| compound | system | functional | remark | result | experiment |
|---|---|---|---|---|---|
| Sc5Si3 on Si(001), with segregated Al | - | r²SCAN with HSE06 band edges | this method failed its lab check | ΦBn 0.19 eV; ΦBp 0.93 eV | - |
| Cl as an interstitial at the interface of TiC(111) on 4H-SiC(0001) | 3.05×10¹⁴ per cm² | DFT-HSE06 | the cell has a built-in field; a lone dopant may differ; an idealized interface; the same calculation in r2SCAN failed its lab check on Si and Ge | Schottky barrier height for electrons, φBn 0.88 eV; Schottky barrier height for holes 2.26 eV | - |
| BeTe(001)–YSn3 interface | - | r²SCAN with HSE06 band edges | this method failed its lab check | ΦBn 1.36 eV; ΦBp 1.04 eV | - |
| amorphous AlScO3 on 4H-SiC | - | r²SCAN with hybrid band edges | a learned potential made the glass; this method failed a lab check: barrier for electrons | conduction band discontinuity (AlScO3 relative to 4H-SiC) 1.083 eV | - |
| interface between amorphous HfO2 and InP | - | r²SCAN with hybrid band edges, after melting in r²SCAN | this method failed its lab check | conduction band discontinuity (HfO2 relative to InP) 2.602 eV; valence band discontinuity (barrier for holes) 2.302 eV | - |
| P63/mmc Ti(0001) on Fm-3m NiO(100) | - | r²SCAN+rVV10 with HSE06 band edges | this method failed a lab check: a barrier's change between two metals on one substrate | ΦBn 1.96 eV; ΦBp 2.66 eV | - |
| TiAl(110)/NaF(100) interface | - | r²SCAN+rVV10 with HSE06 band edges | this method failed a lab check: a barrier's change between two metals on one substrate | ΦBn 2.53 eV; ΦBp 6.31 eV | - |
| TaC(100)/ErAuSn(100) interface | - | r²SCAN+rVV10 with HSE06 band edges | this method failed a lab check: a barrier's change between two metals on one substrate; 4f levels left out | ΦBn 0.15 eV; ΦBp -0.13 eV | - |
| Nb3Au on F-terminated diamond(110) | - | r²SCAN with HSE06 band edges | this method failed its lab check | ΦBn 0.33 eV; ΦBp 4.97 eV | - |
| N-terminated diamond(001)–ScRh interface | - | r²SCAN with HSE06 band edges | this method failed its lab check | ΦBn 3.33 eV; ΦBp 1.97 eV | - |
| Mo5Si3(110)/Sn2S3(001) interface | - | r²SCAN+rVV10 with HSE06 band edges | this method failed a lab check: a barrier's change between two metals on one substrate | ΦBn 0.50 eV; ΦBp 0.72 eV | - |
| Si(110)–TiPt8 interface | - | r²SCAN with HSE06 band edges | this method failed its lab check | ΦBn 0.62 eV; ΦBp 0.50 eV | - |
| interface between Pt(111) and SiC(110) (zinc blende structure) | - | r²SCAN+rVV10 with HSE06 band edges | - | ΦBn 0.97 eV | Pt on SiC (3C): Schottky barrier for electrons = 1.35 eV (n-type, after sintering up to 800 C, interface reacted to silicide and carbide) |
| ThN(100)/ZnTiO3(0001) interface | - | r²SCAN+rVV10 with HSE06 band edges | this method failed a lab check: a barrier's change between two metals on one substrate | ΦBn 0.54 eV; ΦBp 4.22 eV | - |
| GaAs(001)–VPt interface | - | r²SCAN with HSE06 band edges | this method failed its lab check | ΦBn 0.73 eV; ΦBp 0.49 eV | - |
| monolayer GeS supported on CoSi2(111) | - | r²SCAN+rVV10 with HSE06 band edges | the sheet didn't stay whole; this method failed a lab check: a barrier's change between two contacts, against spectra | ΦBn 1.061 eV; ΦBp 1.338 eV | - |